## bare TiN(100), reaction Mo(CO)6 → Mo(CO)5* + CO* at a full inhibitor layer of 3-hexyne (bound by hexyne → C6H9* + ½ H2; 2.8 per nm²), 1.78 nm² cell
optB88-vdW//r2SCAN+rVV10 results
remark: not checked against measurements; from a constrained structure, not a true saddle; its electronic state is in doubt
ETS − EIS, with the adsorbed state as initial state (IS): 1.29 eV